DFT results

Crystal & Space group & Method & Calculated band gap [eV] \\
\hline
HfZrS2Se2 & Cm & HSE06@PBE & 1.49 \\